Computed values

When V3Cu2 (I4/mmm) (at 9 GPa) is calculated with AM05, the theoretical bandgap is 0.00 eV.
When La3ZnIn2 (P4/mmm, no. 123) (biaxially strained by +1.5% in the (001) plane) is calculated with PBEsol, the theoretical bandgap is 0.00 eV.
When InAl2GaP3As (Amm2, no. 38) is calculated with AM05, the theoretical bandgap is 1.34 eV.
When BaB2GeO6 (R-3, no. 148) (+1.5% [0001] uniaxial strain, lateral dimensions fixed) is calculated with HSE06, the theoretical bandgap is 6.10 eV.
We ran rVV10 on rock-salt lead selenide (Fm-3m, no. 225) ([110], [001] shear strain component = +4.5%) (remark: doubtful: the gap is so narrow that the bands may be crossed or inverted) and found that its theoretical bandgap is 0.09 eV. Experiment gives unstrained PbSe (halite, Fm-3m) a band gap of 0.27 eV.
We ran MGGAC on IrSn2 (Fm-3m) and found that its theoretical bandgap is 0.00 eV. As measured, IrSn2 (Fm-3m) has a band gap of 0 eV (a metal, no gap).
We ran rVV10 on ZrPtSTeSe2 (Cm, no. 8) and found that its theoretical bandgap is 0.00 eV.
We ran MS-B86bl on SnHf3CGe3 (P3m1) (on the lattice of SnPb3CGe3) and found that its theoretical bandgap is 0.00 eV.
When Cu2Zn4AlSi (P-6m2, no. 187) is calculated with HSE12s, the theoretical bandgap is 0.00 eV.
We ran HSE06 on HfAu (Pmma, no. 51) and found that its theoretical bandgap is 0.00 eV.
When Ta4CuIrAl4 (Amm2, no. 38) is calculated with HSE12, the theoretical bandgap is 0.00 eV.
When W3Ge (Pm-3n) (on the lattice of Cr3Ge) is calculated with MS-B86bl, the theoretical bandgap is 0.00 eV.